Within r2SCAN meta-GGA, the Ge 3d core level of Y₂Mo₃Ge₄ (space group Pnma) (reference: germanium, in space group 227) is found to have a binding energy relative to the Fermi level of 28.72 eV, a chemical shift of the core level of -0.64 eV, a core-level binding energy shift due to initial-state effects of -0.39 eV and a BE shift due to core-hole screening of -0.25 eV. Within r2SCAN+rVV10 and r2SCAN, NH₄In(C₂O₄)₂·2H₂O (space group P6₂22) is found to have a dominant Raman mode frequency of 3567 1/cm, a percentage share of the strongest Raman line in the spectrum's area of 13, an absolute Raman efficiency of the dominant peak of 38 ×10⁻⁹ per cm per sr, a summed Raman efficiency ΣS_i (all peaks) of 280 ×10⁻⁹ per cm per sr and a directionally averaged high-frequency permittivity of 2.30.